DFT results

Q: What does GGA-PBEsol give for WSi₃O₈ (Immm) (remark: doubtful: the cell and its end members may not have kept one structure)?
A: The energy of mixing ΔE_mix (reference states: SiO₂ and WO₂, both in space group P42/mnm) is 199.0 meV/atom.